Calculated properties

Task: estimate the r2SCAN result for HfMnSb2 (hafnium manganese antimonide) in P-3m1, trigonal.
Answer: magnetic moment per atom 1.07 μ_B/atom

Q: What does r2SCAN give for Ti3W2MoB4 (titanium tungsten molybdenum boride) in Amm2, orthorhombic?
A: The magnetic moment per atom is 0.00 μ_B/atom.

Task: estimate the HSE06 result for InAlO3 (indium aluminum oxide) in P6_3/mmc, hexagonal.
Answer: magnetic moment per atom 0.00 μ_B/atom

Q: What does r2SCAN give for Cd3O5Si in P4/nmm, tetragonal?
A: The magnetic moment per atom is 0.00 μ_B/atom.

Task: estimate the r2SCAN result for GeHfO4 in I4_1/a, tetragonal.
Answer: magnetic moment per atom 0.00 μ_B/atom

Task: estimate the r²SCAN+U result for Fe2WO6 (iron tungsten oxide) in P4_2/mnm, tetragonal.
Answer: magnetic moment per atom 0.00 μ_B/atom

Task: estimate the HSE06 result for La5V2O12 (lanthanum vanadium oxide) in C2/m, monoclinic (remark: the magnetic order is undecided).
Answer: magnetic moment per atom 0.00 μ_B/atom

Task: estimate the HSE06+D3 result for CuZn2GaTe4 (copper zinc gallium telluride) in I-42m, tetragonal.
Answer: magnetic moment per atom 0.00 μ_B/atom

Task: estimate the r²SCAN0 result for CuRhTe4 in P21/c.
Answer: magnetic moment per atom 0.00 μ_B/atom

Task: estimate the HSE06 result for CaCoLaNbO6 in Pc, monoclinic.
Answer: magnetic moment per atom 0.00 μ_B/atom

Q: What does r2SCAN give for La3Pd4Ge4 (lanthanum palladium germanide) in Immm, orthorhombic?
A: The magnetic moment per atom is 0.00 μ_B/atom.

Q: What does r2SCAN give for O2Si in Cm, monoclinic?
A: The magnetic moment per atom is 0.00 μ_B/atom.